Simulation summary

Calculations on La4Pd (I4/m, no. 87) with r2SCAN meta-GGA yield a DOS at the Fermi level of 1.01 per eV per atom.